{"formula": "Mg6ZnO7", "sg": "I4/mmm", "case": "+2.4% biaxial strain in the (110) plane", "xc": "DFT-PBEsol", "mean atomic volume [Å^3/atom]": 9.7}
{"formula": "trigonal Zr2SSe2Te", "sg": "P3m1", "xc": "DFT (LDA)", "formation energy per atom [eV atom⁻¹]": -1.31}
{"formula": "Ta2Au2In", "sg": "I4/mmm", "case": "on the lattice of Ta2Rh2In", "xc": "DFT-r2SCAN", "DOS near EF (about ±0.2 eV) [states/eV per atom]": 0.915, "Drude plasma energy ħω_p averaged over directions [eV]": 5.073, "basal-plane Drude plasma energy ħω_p [eV]": 5.552, "c-axis Drude plasma frequency [eV]": 3.946, "ρ × λ (directional average) [10⁻¹⁶ Ω m²]": 9.355, "bulk resistivity × MFP, basal plane [10⁻¹⁶ Ω m²]": 7.748}
{"formula": "orthorhombic TiSi3C4", "sg": "Pmm2", "xc": "DFT-PBEsol", "mean atomic volume [Å^3/atom]": 11.0}
{"formula": "rhombohedral CaCd2Zn2S5", "sg": "R3m", "xc": "DFT-r2SCAN", "formation energy per atom [eV atom⁻¹]": -1.09}
{"formula": "Au4CuIn", "sg": "P3m1", "xc": "SevenNet-0 (machine-learned potential)", "formation energy per atom [eV atom⁻¹]": 0.04}
{"formula": "hexagonal CuGaS2", "sg": "P6_3/mmc", "xc": "DFT-r2SCAN", "average electron effective mass [m₀]": 0.30, "lab value": "CuGaS2 (I-42d): electron mass 0.13 m_e (phase-shift-difference)"}
{"formula": "tetragonal Cu2CoSnSe4", "sg": "I-42m", "xc": "PBEsol+DMFT", "largest lasting magnetic moment of any d shell in the paramagnetic regime [μB]": 2.728, "largest instantaneous d-shell magnetic moment [μB]": 2.804}
{"formula": "monoclinic Cd2Sn2BiAs3", "sg": "C2", "xc": "DFT-r2SCAN", "frequency of the lowest Γ-point optical mode (negative values denote imaginary frequencies) [1/cm]": 35.30}
{"formula": "rhombohedral Ga3Al2P2Sb3", "sg": "R3m", "case": "+6.75% shear strain between [11-20] and [1-100]", "xc": "DFT-HSE06", "calculated lowest direct bandgap [eV]": 0.485, "E(ε) − E(0) [meV per atom]": 15.94, "tangential stress [GPa]": 3.029}
{"formula": "tetragonal Ba4ZnO5", "sg": "I4", "xc": "DFT (LDA)", "remark": "doubtful: it includes the strain energy of another functional's geometry", "formation energy per atom [eV atom⁻¹]": -2.52}
{"formula": "alpha-Sr2CrO4", "sg": "I4/mmm", "xc": "SevenNet-l3i5 (machine-learned potential)", "remark": "without LO-TO splitting", "highest optical phonon frequency at Γ [1/cm]": 434}
{"formula": "triclinic Ga2AsPSe6Te2", "sg": "P1", "xc": "DFT (LDA)", "average electron effective mass [m₀]": 0.84}
{"formula": "Ag2CdGeTeSe3", "sg": "Cm", "xc": "DFT-r2SCAN", "maximum zone-centre phonon frequency ω_max of the modelled cell [1/cm]": 260.1, "formation energy referenced to the I-42m phases of Ag2CdGeTe4 and Ag2CdGeSe4 [meV per atom]": 6.257}
{"formula": "cubic MgRuPdIn", "sg": "F-43m", "xc": "AM05", "mean atomic volume [Å^3/atom]": 15.7}
{"formula": "rhombohedral BaLa2ZrO6", "sg": "R3", "xc": "optB86b-vdW", "mean atomic volume [Å^3/atom]": 16.8}